First-principles data

NiZrO3 (space group R-3) | SevenNet-0 (machine-learned potential) | compression modulus: 136 GPa
Ag2PdAl3 (space group P3m1) | MACE-MPA-0 (machine-learned potential) | compression modulus: 78 GPa
tetragonal Cd5CrNi2O8 (space group #123) | DFT (PBEsol) | compression modulus: 146 GPa
orthorhombic FePd3Au (space group #63) | DFT (PBEsol) | compression modulus: 193 GPa